orthorhombic Pt4Ba3Sb4 in Immm, #71, (114) slab by r²SCAN+rVV10 => specific surface energy 0.8 J/m^2
chalcopyrite ZnSiAs2, face: (1 0 2) by a search for surface states (r²SCAN) => calculated electronic gap of the surface 0.62 eV
monoclinic V3Sc2O8 in C2/m, #12 by r²SCAN => maximum magnetic moment on an individual atom 1.38 Bohr magnetons, magnetization 0.00 T, energy of the lowest non-ferromagnetic order relative to the ferromagnetic state -15 meV per magnetic atom
cubic Bi7Ni8MnY8 in F-43m, #216, (310) slab by r²SCAN => specific surface energy 1.2 J/m^2